Calculated properties

the reaction SiCl3* → SiCl2* + Cl* on Si/Ti-terminated C54-TiSi2(131) (axes a < b < c) by RPBE//rev-vdW-DF2 → barrier height from the adsorbed reactant to the transition state 0.07 eV
bare Ru(0001) surface, band of the rock of CH3 bonded to N (mixed with the antisymmetric N-C stretch of CH3 bonded to N; the 2nd highest in wavenumber of 4 such; 13 modes per cell) at the reacting site after the step Hf(NMe2)4 → Hf(NMe2)3* + NMe2*, slab model with a cell area of 1.0 nm² by r²SCAN+rVV10 (remark: such values missed their lab check in r2SCAN+rVV10; the product may have lower forms) → harmonic vibrational frequency (intensity-weighted average) 1089 1/cm, ω<sub>harm</sub> (D in place of H) 851 1/cm
freestanding (011)-oriented ZrO<sub>2</sub> thin film 8 cation layers thick, cut from the ferroelectric orthorhombic Pca2_1 phase, polar axis c, with 1 × (O added as a peroxide) on each face per 38 Å² cell, faces named by its polarization as cut by LDA on r²SCAN+rVV10 geometries (remark: not checked against measurements) → total energy of the corresponding bulk phase relative to the bulk m-phase (P21/c) 40.1 meV per cation
La<sub>3</sub>Ta<sub>2</sub>N<sub>6</sub> (I4/mmm), r²SCAN geometry by DFT-r2SCAN → a-axis ρ₀λ figure of merit in the constant-mean-free-path approximation 26.0 ×10⁻¹⁶ Ω m², ρ₀λ product along c (constant mean free path approximation) 632 ×10⁻¹⁶ Ω m², ρλ product (constant mean free path, from the direction-averaged conductivity) 38.2 ×10⁻¹⁶ Ω m²
bare α-MoO3(010), ligand transfer O* + Htfac → O-H* + tfac* (tfac = trifluoroacetylacetonate), which hands tfac to a top Mo atom (originally bonded to 6 O), 1.29 nm² cell by HSE06-D3(BJ)//r²SCAN+rVV10 (remark: not checked against measurements; the slab may be too thin) → E<sub>ads</sub> of the reactant prior to reaction (more negative = stronger binding) -0.40 eV, energy change from the separated reactants to the product 0.34 eV
gaseous GeMe2(NH2)2, name: diaminodimethylgermane by ωB97X-D3(BJ) → Ge(center)–C(ligand) distance 1.940 Å, Ge(center)–N(ligand) distance 1.851 Å, C–Ge–C valence angle 115 degrees, angle subtended at Ge by C and N 106 degrees, N–Ge–N valence angle 116 degrees
substrate-free SnO<sub>2</sub> film (tetragonal rutile, P42/mnm) with (100) orientation and 6 layers of cations, both in-plane lattice parameters strained by +2%, bare faces by PBEsol on r²SCAN+rVV10 geometries (remark: not checked against measurements) → E<sub>surf</sub> (mean of both faces, relative to the equally strained crystal) 1.29 J m-2, energy relative to the bulk rutile (P42/mnm) phase without strain 437.7 meV per cation, energy of the equally strained crystal that it was cut from relative to the bulk rutile (P42/mnm) phase without strain 14.4 meV per cation, vacuum-level difference ΔE<sub>vac</sub> between the two sides (absolute value) 0.00 eV
gas-phase reaction Ga(CF3)Cl2 → GaCl2 + CF3 by PBE0-D3(BJ) → r(Ga-C), leaving ligand, reactant geometry 2.012 Å, sum of Wiberg-Mayer bond orders to the leaving ligand 0.75, relaxed force constant of the breaking bond 211 N/m, sum of Bader atomic charges over the leaving ligand in the reactant -0.42 e, D<sub>e</sub> to unrelaxed fragments 283 kJ mol⁻¹
Ca (Im-3m) by RPBE (remark: not checked against measurements; the lattice has imaginary phonons at 295 K in one or more functionals) → spin-summed Fermi surface area 25.6 Å⁻², v<sub>F</sub> (Fermi-surface average) 4.35 ×10⁵ m/s, density of states at the Fermi level 1.84 states/(eV atom)
gas-phase ion-pair formation e⁻ + YH(OEt)2 → YH(OEt)⁺ + OEt⁻ + e⁻ by PBE0-D3(BJ)//ωB97X-D3(BJ) (remark: not checked against measurements) → minimum energy thermochemically required for the reaction at 0 K 8.88 eV
gas-phase reaction BiH2(NHMe) → BiH2 + NHMe by a collision-limit estimate on ωB97M-V//PBE0-D3(BJ) (remark: not checked against measurements) → upper limit of log10 k∞ (k∞ in s⁻¹) at 200 °C -2.0, upper limit of log10 k∞ (k∞ in s⁻¹) at 300 °C 1.5, upper limit of log10 k∞ (k∞ in s⁻¹) at 400 °C 3.9
N_O defect in melt-quenched amorphous InGaZnO<sub>4</sub> (quench rate: 3 K/ps), in place of an O atom that had two Ga neighbors at 1.84 and 1.86 Å and one In neighbor at 2.20 Å by DFT-r2SCAN (remark: a learned potential made the glass; not checked against measurements, and a related check on crystals missed; a single hole may be bound too weakly; one site in one model; includes a lasting rearrangement of the glass) → donor ionization energy (0/+) 1.14 eV, transition level ε(0/+) measured from the VBM 0.42 eV